PBEsol run on SnGeSiN4 (space group Pm, #6), neutral silicon on the tin site (Si_Sn) (site 1 of 2), 28-atom cell, μ_i = μ_i(pure element) finished: defect formation energy = -4.0 eV
AM05 run on KMgP (space group Cmme), neutral H interstitial, under -4.5% of biaxial strain in the (110) plane (on the ordered crystal's own axes), 24-atom cell, from the pure elements (remark: doubtful: it includes the strain energy of another functional's geometry) finished: defect formation energy = 1.5 eV
rev-vdW-DF2 run on HfSnS4 (space group P-3m1), neutral S-on-Sn antisite, 24-atom cell, from the pure elements finished: defect formation energy = 2.6 eV
PBE run on Ti5SiN8 (space group I-4, #82), neutral silicon on the titanium site (Si_Ti) (site 1 of 2), 28-atom cell, μ_i = μ_i(pure element) finished: defect formation energy = 0.7 eV
PET-MAD-S 1.6 (machine-learned potential) run on ZnHf3N (space group Cmcm, #63), neutral interstitial zinc (Zn_i), 30-atom cell, μ_i = μ_i(pure element) finished: defect formation energy = 2.8 eV
LDA run on monoclinic GaAlO3 (space group C2/m), neutral Al vacancy, 30-atom cell, from the pure elements finished: defect formation energy = 13.2 eV
PBE+D3(BJ) run on GaB5As6 (space group Cm), neutral As vacancy (site 4 of 6), 36-atom cell, from the pure elements (remark: doubtful: it includes the strain energy of another functional's geometry) finished: defect formation energy = 5.2 eV
PBEsol run on Hf2TiNbN4 (space group Pmmm), neutral Nb-on-Ti antisite, 32-atom cell, from the pure elements finished: defect formation energy = 1.4 eV
PBE run on delta3-molybdenum mononitride, neutral interstitial nitrogen (N_i), 32-atom host supercell, Mo-rich regime finished: defect formation energy = 7.8 eV
r2SCAN run on ZrBe5 (space group P6/mmm, #191), neutral vacant beryllium site (Va_Be) (8-fold site), 54-atom host supercell, Zr-rich regime finished: defect formation energy = 2.4 eV
LDA run on SnGeSb4Te8 (space group C2/m), neutral Sb-on-Te antisite (site 1 of 4), 42-atom cell, from the pure elements (remark: doubtful: it includes the strain energy of another functional's geometry) finished: defect formation energy = 0.6 eV
MACE-MPA-0 (machine-learned potential) run on alpha-germanium monoselenide, neutral vacant selenium site (Va_Se), 32-atom host supercell, Se-rich regime (remark: doubtful: it includes the strain energy of another functional's geometry) finished: defect formation energy = 2.0 eV
PBE run on KLaTi2O6 (space group Cm), neutral Ti vacancy (site 2 of 2), 30-atom cell, from the pure elements finished: defect formation energy = 14.2 eV
PBEsol run on AgFe3 (space group Pm-3m, #221), neutral vacant iron site (Va_Fe), 32-atom host supercell, Fe-rich regime finished: defect formation energy = 1.3 eV
PBE+D3 run on kyanite (Al2SiO5) (space group P-1), neutral O vacancy (site 9 of 10), 32-atom cell, from the pure elements (remark: doubtful: it includes the strain energy of another functional's geometry) finished: defect formation energy = 6.1 eV
PBE+D3(BJ) run on Al2In4As3Sb3 (space group P1, #1), neutral antimony on the aluminum site (Sb_Al) (next to 3 As and 1 Sb), 24-atom cell, μ_i = μ_i(pure element) (remark: doubtful: it includes the strain energy of another functional's geometry) finished: defect formation energy = 1.3 eV
AM05 run on alpha-cristobalite SiO2 (space group P41212), neutral O vacancy, 24-atom cell, Si-rich (remark: doubtful: it includes the strain energy of another functional's geometry) finished: defect formation energy = 1.0 eV
PET-MAD-S 1.6 (machine-learned potential) run on GeSi2 (space group P3m1, #156), neutral vacant silicon site (Va_Si) (site 4 of 8), 48-atom host supercell, Ge-rich regime finished: defect formation energy = 3.2 eV
r2SCAN run on HfZrTi2Si8 (space group Amm2), neutral Si vacancy (site 4 of 6), 36-atom cell, from the pure elements finished: defect formation energy = 1.4 eV
PBEsol run on BaSi6N8O (space group Imm2, #44), neutral interstitial silicon (Si_i), 32-atom cell, μ_i = μ_i(pure element) (remark: doubtful: the cell isn't fully relaxed) finished: defect formation energy = 4.1 eV
PBE run on HfTi2CN2 (space group P3m1, #156), neutral vacant nitrogen site (Va_N) (next to 3 Hf and 3 Ti), +2.4% biaxial (0001) strain, 24-atom supercell, elemental reference states (remark: doubtful: it includes the strain energy of another functional's geometry) finished: defect formation energy = 3.1 eV
SevenNet-l3i5 (machine-learned potential) run on matlockite-type BaFCl (space group P4/nmm, #129), neutral vacant barium site (Va_Ba), 24-atom cell, μ_i = μ_i(pure element) finished: defect formation energy = 10.0 eV
PBEsol run on Ti5C2N3 (space group R-3m, #166), neutral vacant titanium site (Va_Ti) (site 2 of 3), 40-atom cell, μ_i = μ_i(pure element) finished: defect formation energy = 4.5 eV
MACE-MPA-0 (machine-learned potential) run on tetragonal γ-lithium aluminum oxide, neutral interstitial aluminum (Al_i), 32-atom cell, μ_i = μ_i(pure element) finished: defect formation energy = 4.1 eV
PBEsol run on ilmenite-type lithium tantalate, neutral interstitial lithium (Li_i), 40-atom cell, μ_i = μ_i(pure element) (remark: doubtful: it includes the strain energy of another functional's geometry) finished: defect formation energy = 0.0 eV
r2SCAN+rVV10 run on WTaTe4 (space group P-6m2, #187), neutral interstitial tungsten (W_i), 24-atom cell, μ_i = μ_i(pure element) (remark: doubtful: it includes the strain energy of another functional's geometry) finished: defect formation energy = 2.6 eV
PBE run on LiGaSe2 (LGSe) (space group R3m, #160), neutral vacant selenium site (Va_Se) (next to 3 Ga and 1 Li), 28-atom cell, μ_i = μ_i(pure element) finished: defect formation energy = 2.6 eV
PBE run on CsCaCl3 (space group Cmmm), neutral Ca vacancy, under -1.5% of biaxial strain in the (110) plane (on the ordered crystal's own axes), 30-atom cell, from the pure elements finished: defect formation energy = 9.7 eV
PBEsol+D3(BJ) run on Al3GaN4 (space group P-43m, #215), neutral vacant nitrogen site (Va_N), 32-atom cell, μ_i = μ_i(pure element) (remark: doubtful: it includes the strain energy of another functional's geometry) finished: defect formation energy = 5.4 eV
AM05 run on GeCSi10 (space group P1), neutral Si vacancy (site 9 of 10), 36-atom cell, from the pure elements (remark: doubtful: it includes the strain energy of another functional's geometry) finished: defect formation energy = 3.1 eV
PBE run on VNbC2 (space group R-3m, #166), neutral nitrogen in an interstitial position (N_i), 28-atom cell, μ_i = μ_i(pure element) (remark: doubtful: it includes the strain energy of another functional's geometry) finished: defect formation energy = 2.9 eV
r2SCAN run on SiGe (space group C2/c, #15), neutral vacant germanium site (Va_Ge), 64-atom host supercell, Si-rich regime (remark: doubtful: it includes the strain energy of another functional's geometry) finished: defect formation energy = 3.7 eV